First-principles data

tin adatom on iron (100) by RPBE -> energy change on exchange with a surface atom 0.393 eV
α-GaN, Ta interstitial, total magnetization (μB): 0 for q = +3, 1 for q = +2 by HSE06 (remark: the same atoms are lower as another defect; from an extrapolated curve; such barriers missed their lab check, and real ones can be far lower) -> classical barrier to electron trapping by the defect in charge state +3, from configuration-coordinate curves 0.08 eV
amorphous phase of In-Ga-Zn-O with 2:3:1 cation stoichiometry, O atom (bonded to 2 In and 1 Ga; 3.32 Å from the defect) at an O vacancy holding two H (charge +2; as one H on metal and a hydroxyl; the missing O was bonded to 1 In and 2 Ga; nearest metals Ga at 1.8 Å, In at 2.2 Å, Ga at 2.5 Å, Ga at 3.4 Å and Ga at 3.8 Å) by r²SCAN (remark: such values missed their lab check; a learned potential made the glass; the sign means little, as η is near 1) -> ¹⁷O NMR quadrupolar coupling parameter C_Q 3.46 MHz, asymmetry parameter of the nuclear quadrupole interaction 0.93
fluorinated bixbyite In2O3(111), with 3.4 F per nm², reaction In* + 3 F* + iPrOH(g) → In vacancy + InF2(OiPr)(g) + HF(g) at a top In atom (originally bonded to 3 O and 3 F), 1.78 nm² cell by ωB97M-V//r2SCAN+rVV10 (remark: r2SCAN+rVV10 missed its lab check on which materials etch) -> overall reaction energy per removed atom 6.86 eV
dissociative electron attachment to PCl2N(SiMe3)2 in the gas phase yielding neutral PCl2 and the N(SiMe3)2⁻ anion, hmds: bis(trimethylsilyl)amido by B2GP-PLYP-D3(BJ)//ωB97X-D3(BJ) (remark: not checked against measurements) -> 0 K thermochemical threshold energy 1.11 eV
saddle point for the gas-phase Rh(NH2)2F4 + NH3 → Rh(NH2)3F3 + HF protonolysis reaction, doublet pathway by ωB97X-D3(BJ) (remark: spin-contaminated) -> r_Rh–F (breaking bond) 2.30 angstrom, Mayer bond order of the breaking Rh–F bond 0.40, r_H–N (breaking bond) 1.23 angstrom, Mayer bond order of the breaking H–N bond 0.51, length of the forming Rh–N bond 2.01 angstrom, Mayer bond order of the developing rhodium–nitrogen bond 0.82
clean (100) facet of ZrN, ordered monolayer of the thiol C18H38S (R-SH → RS* + ½ H2, R = octadecyl), packing density 3.82 molecules/nm², 2 per supercell by r2SCAN+rVV10 on rev-vdW-DF2 geometries (remark: this kind of calculation missed its lab check; such changes were mostly too negative) -> work function shift ΔΦ on coating 1.10 eV
o-HfO2 (space group #29), N on the O site paired with N on the O site, charge -1, spin 1/2, on the O site with 3 Hf at a mean 2.10 Å and the O site with 4 Hf at a mean 2.18 Å, about C1 symmetry, nucleus: Hf with 6 O at 2.04 to 2.27 Å and 1 N at 2.17 Å, 2.17 Å from the atom with the most spin by PBEsol on HSE06 geometries (remark: this charge is never the stable one; the electron may be partly the host's own) -> Voronoi spin population of the atom -0.004 electrons
a Ga vacancy near the interface of SiO2 on the polar faces of Al0.25Ga0.75N, 3.9 Å into the Al0.25Ga0.75N from interface 2, the N face, (000-1), of Al0.25Ga0.75N against SiO2, at a site bonded to 4 N, Fermi level at the VBM of Al0.25Ga0.75N, against α-Ga by HISS (remark: one site in one model; the defect moves or rebonds away from this site; not converged with the cell's size; a hybrid's energy for a metal is a doubtful reference; not checked against measurements) -> E^f (q = +3) 3.26 eV
Ru2Al3 (space group #139), freestanding 0.75-nm-diameter nanowire oriented along the [100] direction, wire stoichiometry Al6Ru4, 10 atoms in the 1D unit cell by r²SCAN (remark: magnetic here, unlike the bulk, perhaps spuriously; functionals differ widely on its moments; another spin state competes) -> largest atomic moment, m_max 0.73 Bohr magnetons, lowest site magnetic moment (largest moment taken as positive) -0.08 Bohr magnetons, sum of local magnetic moments per 10-atom cell 1.16 Bohr magnetons
manganese substituted for nickel at the coincidence-site-lattice (CSL) interface of NiAl(110) and Ru(0001), most compressed Ni site substituted, 0.93 nm² of interface per solute atom, supercell of 8:15 surface unit cells, rotated 30°, strain on Ru -0.2% and -2.2% by r²SCAN (remark: not checked against measurements; an idealized interface, with no sites tried inside the Ru) -> segregation energy E_seg (zero: solute substituting in bulk NiAl, negative: bound) -0.08 eV
diamond (C), N on a lattice site paired with Mg on a lattice site, ground-state structure at each charge state q by DD-r2SCAN -> lowest eigenvalue of the elastic dipole tensor in charge state 0 (positive for lattice expansion) 23.7 eV, median of the three elastic dipole tensor eigenvalues for the defect with charge 0 (positive when the crystal tends to expand) 31.4 eV, elastic dipole tensor, max. principal value (q = 0, > 0 for expansion) 31.9 eV
CH2CH2OH adsorbed on Ru(0001) precovered with 2.9 tmm per nm², 1.02 nm² cell, tmm: trimethylenemethane by RPBE//rev-vdW-DF2 (remark: the same calculation in rev-vdW-DF2 missed its lab check on clean surfaces) -> formation energy referenced to gas-phase CH4, H2O and H2 4.19 eV, shift in adsorption energy vs. the clean surface (positive if weaker) 1.68 eV
SiH3CH3 on the CH3O-modified TaSi2(10-12) slab (silicon termination, initial CH3O surface density 7.9 per nm²), slab area 1.53 × 10⁻¹⁴ cm² per cell by optB88-vdW//rev-vdW-DF2 (remark: the same calculation in rev-vdW-DF2 missed its lab check on clean surfaces; the surface itself rearranges; the layer rearranges into a lower form than its reference; an adsorbed state may be short-lived; it may split as it lands; the layer has a lower arrangement that the search missed; the search may have missed a lower arrangement of the layer; may include a further rebuilding of the surface) -> chemisorption or physisorption energy (negative if bound) -0.36 eV
H diffusion into the Si-terminated hexagonal MoSi2(10-11) surface, 1.4 × 10¹⁴ H atoms/cm², migration from the most favorable site no deeper than 2.15 Å to the most favorable one 2.15–4.3 Å deep by rev-vdW-DF2 (remark: not checked against measurements; not the effective barrier, as the route passes a lower minimum that would trap the atom) -> transition-state energy relative to the initial state, excluding zero-point energy 0.44 eV
aq. reaction producing H2SO4 + GeH2(OH)(OGeH3) from S(O)2(OH)(OOH) + GeH2(OH)(GeH3), in pure water, 1 M undissociated molecules, continuum solvation only by LC-ωPBE-D3(BJ)/SMD//B3LYP-D4 (remark: checked against only a few measurements) -> Gibbs free energy of reaction at 25 °C -394.7 kJ mol⁻¹